HgZnSeTe (#160), -2% strain applied along the [0001] axis by PBE => volume 29.8 Å³/atom
Ta3Zr2NbN3 (#8), biaxially strained by +1% in the (001) plane by PET-OMat-S (machine-learned potential) => volume 14.4 Å³/atom